Simulation summary

1. Ca<sub>2</sub>Bi<sub>2</sub>AlBO<sub>8</sub> in Cm, No. 8: DFT (r2SCAN) highest zone-centre vibration of the computed cell 1221 cm⁻¹
2. NaZrO<sub>3</sub> in C2/m, No. 12: r2SCAN+D3(BJ) highest zone-centre vibration of the computed cell 954.7 cm⁻¹
3. SrCa3N2F2 in R-3m: DFT (r2SCAN) highest zone-centre vibration of the computed cell 518.1 cm⁻¹, energy of mixing from Sr2NF and Ca2NF in the Fd-3m structure 23.42 meV/atom
4. Sr<sub>2</sub>FeTaO<sub>6</sub> in Fm-3m, No. 225: hybrid DFT (HSE06) (remark: not the ground state) highest zone-centre vibration of the computed cell 878.6 cm⁻¹, largest spin moment on one atom 4.192 μB